Calculated properties

ordered ZnGa0.5Al1.5O4 (R-3m, #166), neutral vacant oxygen site (Va_O) (next to 3 Al and 1 Zn), relative to the pure elements, supercell of 28 atoms
functional: BLYP
ΔEf: 6.08 eV

Fe2CoAu (Pmmm, #47), (1 1 0) surface, d_slab = 8.5 Å
functional: DFT-PBEsol
net magnetization: 1.79 μ_B/atom